Simulation summary

Formula; Case; Theory; Remark; Energy relative to the polar orthorhombic Pca2_1 film [meV per formula unit]
gallium-doped ZrO2, antipolar orthorhombic phase (Pbca), 12.5% of cation sites doped, 3.12% of oxygen sites vacant as compensation; on a (111) polar-phase template at +2% epitaxial strain, in its own energetically favored orientation, one Zr28Ga4O62 quasirandom configuration; HSE06 on r2SCAN+rVV10 geometries; "not checked against measurements; the polar phase is strongly distorted"; 58.3
antipolar orthorhombic (Pbca) HfO2 with Ca on 6.25% of the cation sites and compensating vacancies on 3.12% of the O sites; clamped to the polar phase's (001) plane at +2% biaxial strain, in its own lowest orientation, one quasi-random Hf30Ca2O62 cell; r²SCAN; not checked against measurements; -30.2
P21/c monoclinic phase of HfO2 with In dopants at 6.25% of cation sites and charge-neutralizing O vacancies at 1.56% of sites; on a (111) polar-phase template at +2% epitaxial strain, in its own energetically favored orientation, one Hf30In2O63 quasirandom configuration; HSE06 on r2SCAN+rVV10 geometries; not checked against measurements; -1.0
P42/nmc tetragonal HfO2 containing 12.5% titanium on the metal sites; on a (111) polar-phase template at 0% epitaxial strain, in its own energetically favored orientation, one Hf28Ti4O64 quasirandom configuration; r2SCAN+rVV10; "this method missed its lab check; the tetragonal cell is distorted, and is tetragonal only on average"; 33.0
Pca2₁ HfO2 with 6.25% Sr on cation sites, compensated by vacancies on 3.12% of O sites; on a (001) polar-phase template at +2% epitaxial strain, in its own energetically favored orientation, one Hf30Sr2O62 quasirandom configuration; HSE06 on r2SCAN+rVV10 geometries; not checked against measurements; -12.6
P21/c monoclinic phase of Hf0.5Zr0.5O2 with Be dopants at 3.12% of cation sites and charge-neutralizing O vacancies at 1.56% of sites; on a (111) polar-phase template at -2% epitaxial strain, in its own energetically favored orientation, one Zr16Hf15BeO63 quasirandom configuration; HSE06 on r2SCAN+rVV10 geometries; "not checked against measurements; the monoclinic phase is strongly distorted"; -28.0
Pca2₁ Hf0.5Zr0.5O2 with 6.25% Ba on cation sites, compensated by vacancies on 3.12% of O sites; on a (111) polar-phase template at 0% epitaxial strain, in its own energetically favored orientation, one Hf15Zr15Ba2O62 quasirandom configuration; LDA; not checked against measurements; 0.0
antipolar orthorhombic (Pbca) Hf0.5Zr0.5O2 with uncompensated vacancies on 3.12% of the O sites; clamped to the polar phase's (111) plane at +2% biaxial strain, in its own lowest orientation, one quasi-random Hf16Zr16O62 cell; PBEsol; not checked against measurements; -8.6
N-doped m-ZrO2 (P21/c), 3.12% of anion sites substituted, with 1.56% compensating O vacancies; pseudomorphic to the polar phase's (111) plane biaxially strained by -2%, adopting its own minimum-energy orientation, Zr32O61N2 cell; r2SCAN+rVV10; "not checked against measurements; the monoclinic phase is strongly distorted"; 8.4
antipolar orthorhombic (Pbca) Hf0.5Zr0.5O2 with uncompensated vacancies on 1.56% of the O sites; clamped to the polar phase's (001) plane at 0% biaxial strain, in its own lowest orientation, one quasi-random Hf16Zr16O63 cell; PBEsol; not checked against measurements; -15.4
Pca2₁ HfO2 with 6.25% Er on cation sites, compensated by vacancies on 1.56% of O sites; on a (111) polar-phase template at 0% epitaxial strain, in its own energetically favored orientation, one Hf30Er2O63 quasirandom configuration; r2SCAN+rVV10; not checked against measurements; 0.0
antipolar orthorhombic (Pbca) ZrO2 with Gd on 12.5% of the cation sites and compensating vacancies on 3.12% of the O sites; clamped to the polar phase's (001) plane at 0% biaxial strain, in its own lowest orientation, one quasi-random Zr28Gd4O62 cell; r2SCAN+rVV10; "not checked against measurements; a more distorted form of the stress-free polar phase is lower"; -15.4
antipolar orthorhombic (Pbca) ZrO2 with Er on 6.25% of the cation sites and compensating vacancies on 1.56% of the O sites; clamped to the polar phase's (111) plane at 0% biaxial strain, in its own lowest orientation, one quasi-random Zr30Er2O63 cell; r²SCAN; not checked against measurements; -5.6
Zn-doped tetragonal (P42/nmc) Hf0.5Zr0.5O2 with Zn on 3.12% of cation sites and compensating vacancies on 1.56% of O sites; on a (001) polar-phase template at -2% epitaxial strain, in its own energetically favored orientation, one Zr16Hf15ZnO63 quasirandom configuration; r2SCAN+rVV10; this method missed its lab check; 27.2
non-polar orthorhombic (Pbcn) HfO2 with Sn on 6.25% of the cation sites; clamped to the polar phase's (001) plane at -2% biaxial strain, in its own lowest orientation, one quasi-random Hf30Sn2O64 cell; r²SCAN; not checked against measurements; -37.4
monoclinic (P21/c) HfO2 with Nd on 6.25% of the cation sites and compensating vacancies on 1.56% of the O sites; clamped to the polar phase's (001) plane at -2% biaxial strain, in its own lowest orientation, one quasi-random Hf30Nd2O63 cell; r2SCAN+rVV10; not checked against measurements; -11.5